First-principles data

Q: What does PET-OMat-S (machine-learned potential) give for Ti5C2N3 (space group I4/mmm, tetragonal) (remark: without LO-TO splitting)?
A: The highest-frequency Γ mode without LO–TO splitting is 621 cm-1.

Task: estimate the DFT-LDA result for MoSeTe (space group P-6m2, hexagonal) (+2% equibiaxial strain in (0001)) (remark: without LO-TO splitting).
Answer: highest-frequency Γ mode without LO–TO splitting 327 cm-1

Q: What does DFT (PBE) give for cubic RbPbI3 (space group Pm-3m) (remark: without LO-TO splitting)?
A: The highest-frequency Γ mode without LO–TO splitting is 71 cm-1.

Task: estimate the PET-MAD-S 1.6 (machine-learned potential) result for InGa2Bi3 (space group P3m1, trigonal) (remark: without LO-TO splitting).
Answer: highest-frequency Γ mode without LO–TO splitting 181 cm-1

Q: What does MACE-MPA-0 (machine-learned potential) give for Pd3NiGe2Si2 (space group Pm) (remark: without LO-TO splitting)?
A: The highest-frequency Γ mode without LO–TO splitting is 338 cm-1.

Q: What does DFT (PBEsol) give for a sheet of WSeTe (remark: without LO-TO splitting)?
A: The highest-frequency Γ mode without LO–TO splitting is 283 cm-1.

Q: What does DFT (PBEsol) give for B2 AuCd (space group Pm-3m, cubic) (remark: without LO-TO splitting)?
A: The highest-frequency Γ mode without LO–TO splitting is 124 cm-1.

Task: estimate the MACE-MPA-0 (machine-learned potential) result for LaCuTi2O6 (space group P4/mmm) (remark: without LO-TO splitting).
Answer: highest-frequency Γ mode without LO–TO splitting 776 cm-1

Q: What does SevenNet-l3i5 (machine-learned potential) give for CdHgSTe (space group P3m1, trigonal) (-1% equibiaxial strain in (0001)) (remark: without LO-TO splitting)?
A: The highest-frequency Γ mode without LO–TO splitting is 243 cm-1.

Task: estimate the EAM (force field) result for TiFe (space group Pm-3m, cubic) (remark: without LO-TO splitting).
Answer: highest-frequency Γ mode without LO–TO splitting 267 cm-1

Task: estimate the SevenNet-0 (machine-learned potential) result for W2Ni2CS (space group Pmn21) (remark: without LO-TO splitting).
Answer: highest-frequency Γ mode without LO–TO splitting 570 cm-1

Q: What does DFT (PBEsol) give for tetragonal tungstic oxide (space group P4/nmm, tetragonal) (remark: without LO-TO splitting)?
A: The highest-frequency Γ mode without LO–TO splitting is 1035 cm-1.

Task: estimate the DFT (PBE) result for HfZrCN (space group P4/mmm, tetragonal) (P = 1.5 GPa) (remark: without LO-TO splitting).
Answer: highest-frequency Γ mode without LO–TO splitting 543 cm-1

Q: What does Tersoff (force field) give for Si3C (space group P-4m2) (+3.6% biaxial strain in the (001) plane, other dimensions held) (remark: without LO-TO splitting)?
A: The highest-frequency Γ mode without LO–TO splitting is 789 cm-1.

Task: estimate the DFT-LDA result for a 2D slab of Bi2Se2Te (biaxial in-plane strain ε = +0.8%) (remark: without LO-TO splitting).
Answer: highest-frequency Γ mode without LO–TO splitting 170 cm-1

Q: What does DFT-LDA give for Fe3Al (space group Fm-3m) (remark: without LO-TO splitting)?
A: The highest-frequency Γ mode without LO–TO splitting is 377 cm-1.

Task: estimate the rVV10 result for W4SeTe7 (space group P3m1) (remark: without LO-TO splitting).
Answer: highest-frequency Γ mode without LO–TO splitting 255 cm-1

Task: estimate the DFT (PBEsol) result for a 2D slab of SnSSe (remark: without LO-TO splitting).
Answer: highest-frequency Γ mode without LO–TO splitting 326 cm-1

Task: estimate the MACE-MPA-0 (machine-learned potential) result for NbZr3O8 (space group P-4m2, tetragonal) (remark: without LO-TO splitting).
Answer: highest-frequency Γ mode without LO–TO splitting 616 cm-1

Task: estimate the GFN1-xTB (tight binding) result for W4Se7Te (space group P3m1, trigonal) (-2.4% equibiaxial strain in (0001)) (remark: without LO-TO splitting).
Answer: highest-frequency Γ mode without LO–TO splitting 319 cm-1

Q: What does MEAM (force field) give for Ni2FeCo (space group Pmm2, orthorhombic) (remark: without LO-TO splitting)?
A: The highest-frequency Γ mode without LO–TO splitting is 313 cm-1.

Task: estimate the PET-OMat-S (machine-learned potential) result for TiMo2SnS8 (space group C2/m, monoclinic) (remark: without LO-TO splitting).
Answer: highest-frequency Γ mode without LO–TO splitting 359 cm-1

Task: estimate the DFT-LDA result for GaInSb2 (space group P3m1, trigonal) (remark: without LO-TO splitting).
Answer: highest-frequency Γ mode without LO–TO splitting 212 cm-1

Task: estimate the PBE+D3 result for Al2NP (space group R3m) (-0.5% uniaxial strain along [11-20]) (remark: without LO-TO splitting).
Answer: highest-frequency Γ mode without LO–TO splitting 639 cm-1